Within HISS, an O vacancy with added H near the interface of monoclinic HfO2(001) on amorphous SiO2 (0.2 Å into the monoclinic HfO2 from interface 1) (remark: one site in one model; a metastable level in HSE06; the passivant doesn't stay bonded at the defect; the defect moves or rebonds away from this site; includes a wider rearrangement of the stack; its depth differs with its charge; the same calculation in HSE06 missed its lab check) is found to have a trap level E_t(+2/+1) above E_V of monoclinic HfO2 of 2.88 eV.